crystal & system & method & remark & F 1s BE (vs. E_vac of the adsorbate-free surface, one-point calibration to experiment) [eV] \\
\hline
amorphous HfO2 surface with OH at an areal density of 6.7 nm⁻² & F atom (in CHF2; bonded to C, and to Hf of the surface) of reacted CF2 (turned into CHF2 (with H from the slab, on Hf and O)), surface concentration Γ = 0.84 nm⁻² & PBEsol ΔSCF on r2SCAN+rVV10 geometries & its lab check passed, but had no case like this; one small patch, and a learned potential made the glass; other products may be lower & 690.85 \\
bare anatase-phase TiO2 (101) substrate & F atom (bonded to C; one of 3 alike) of intact adsorbed CF3COOH, surface concentration Γ = 0.86 nm⁻² & PBEsol ΔSCF on r2SCAN+rVV10 geometries & its lab check passed, but had no case like this & 693.58 \\